{"formula": "GaGe14VO32", "sg": "Cm", "xc": "r2SCAN+rVV10", "energy above competing phases [meV/atom]": 18}